{"formula": "single Al atom on defective monolayer h-BN (free-standing, single N vacancy)", "case": "TS for passing through the sheet", "xc": "r²SCAN+rVV10", "signed height from the midplane of the layer, positive above [Å]": -0.44, "Bader charge of Al [e]": 2.22, "Al magnetic moment (Hirshfeld) [μ_B]": 0.00, "net magnetic moment (spin) [μ_B]": 0, "minimum Al–N separation [Å]": 1.86, "minimum Al–B separation [Å]": 2.03}
{"formula": "one Cu atom on substrate-free monolayer 1H-MoSe2 with a Mo-centred vacancy including three of its first-shell Se atoms (cut from the top face)", "case": "adatom site after deposition from below", "xc": "r²SCAN+rVV10", "remark": "this method missed its lab check", "signed height from the midplane of the layer, positive above [Å]": -0.37}
{"formula": "Ti/1H-NbS2 monolayer with one upper-face S monovacancy (one Ti atom, no substrate)", "case": "adatom site after deposition from below", "xc": "rev-vdW-DF2", "remark": "the same calculation in r2SCAN+rVV10 missed its lab check", "signed height from the midplane of the layer, positive above [Å]": -2.32}
{"formula": "single Ti atom on freestanding h-BN monolayer with a 21.8° tilt grain boundary of pentagon-heptagon (5-7) pairs containing N-N bonds", "case": "adatom arriving from the upper side, at its relaxed position", "xc": "r²SCAN+rVV10", "remark": "this method missed its lab check", "signed height from the midplane of the layer, positive above [Å]": 2.06}
{"formula": "Cu/GaS monolayer with one upper-face S monovacancy (one Cu atom, no substrate)", "case": "TS for passing through the sheet", "xc": "r²SCAN+rVV10", "signed height from the midplane of the layer, positive above [Å]": -1.29, "Bader charge of Cu [e]": 0.33, "Cu magnetic moment (Hirshfeld) [μ_B]": 0.05, "net magnetic moment (spin) [μ_B]": 1, "minimum Cu–Ga separation [Å]": 2.32, "minimum Cu–S separation [Å]": 2.33}
{"formula": "single Ni atom on free-standing monolayer 1H-TaS2 with one S of the top layer substituted by O", "case": "adatom arriving from the upper side, at its relaxed position", "xc": "rev-vdW-DF2", "remark": "the same calculation in r2SCAN+rVV10 missed its lab check", "signed height from the midplane of the layer, positive above [Å]": 1.80}
{"formula": "one Na atom on suspended single-layer 1H-WSe2 with a pair of neighbouring V_Se in the upper face", "case": "adatom site after deposition from below", "xc": "r²SCAN+rVV10", "remark": "this method missed its lab check", "signed height from the midplane of the layer, positive above [Å]": -3.80}
{"formula": "lone hafnium atom on a free-standing one-layer 1T-PtS2 membrane with one missing S atom in the top face", "case": "adatom site after deposition from below", "xc": "r²SCAN+rVV10", "remark": "this method missed its lab check", "signed height from the midplane of the layer, positive above [Å]": -2.34}